DFT results

| crystal | symmetry | expt. | theory | result |
|---|---|---|---|---|
| SrHgO2 | P63/mmc | - | r2SCAN+rVV10 | density 6.69 g/cm³; energy above competing phases -131 meV/atom; cohesive energy 3.97 eV/atom |
| NaCoF3 | Cc | - | GGA-PBE | density 2.39 g/cm³; energy above competing phases 80 meV/atom; cohesive energy 3.98 eV/atom |
| kaolinite Al2Si2O5(OH)4 | - | density 2.64 g/cm³ (kaolinite) | r2SCAN+D4 | density 2.64 g/cm³; energy above competing phases 8 meV/atom |
| KPdPtZn3 | P-6m2 | - | r2SCAN meta-GGA | density 7.89 g/cm³; energy above competing phases 76 meV/atom; cohesive energy 2.89 eV/atom; states at Fermi level 0.31 per eV per atom |
| As3SeCl | P31m | - | r2SCAN+D4 | density 4.05 g/cm³ |
| Na2Ti2Sb2O | I4/mmm | - | r2SCAN meta-GGA | density 4.65 g/cm³; energy above competing phases -48 meV/atom; cohesive energy 4.03 eV/atom; states at Fermi level 0.05 per eV per atom |
| Li3BeO(PO4) | P21 | - | r2SCAN meta-GGA | density 2.60 g/cm³; energy above competing phases 70 meV/atom; cohesive energy 5.21 eV/atom |
| FeVO3 | R-3 | - | r2SCAN+rVV10 | density 5.20 g/cm³; energy above competing phases -4 meV/atom; cohesive energy 5.92 eV/atom; states at Fermi level 0.22 per eV per atom |